{"formula": "amorphous SiO2 with 4.1 OH per 100 Å² of surface", "case": "reaction [C4H10O3P]* + Mo(cht)(CO)3 → [C4H10O3P]Mo(cht)(CO)2* + CO (Mo(cht)(CO)3 = tricarbonyl(cycloheptatriene)molybdenum) at a full inhibitor layer of butylphosphonic acid (bound by BuPO3H2 + OH* → PC4H10O3* + H2O; 3.4 per nm²), less one molecule per cell,, 1.45 nm² surface unit cell, gas-phase pressure of 10 Pa", "xc": "transition-state theory on HSE06-D3(BJ)//r2SCAN+rVV10", "remark": "not checked against measurements; an unconfirmed saddle; one patch of a glass that a learned potential made; the slab has a lower form; with estimated vibrations", "Arrhenius activation energy of the reaction from the adsorbed state (250 °C) [eV]": 1.30, "log10 of the rate constant of the reaction from the adsorbed state in s⁻¹ (250 °C)": 0.7, "log10 of the reverse rate constant in s⁻¹ (250 °C)": 8.3, "log10 of the reaction probability per collision (250 °C)": -11.4}